First-principles data

RuAl (Pm-3m), P migration by the interstitial mechanism, at the highest saddle for diffusion in three dimensions, P next to 2 Al and 4 Ru, host Al displaced off the lattice sites by r2SCAN → energy ħω of the lower of the two P modes transverse to the diffusion path (frozen lattice) 56 meV, higher vibrational energy ħω of P perpendicular to the migration path (host atoms fixed) 67 meV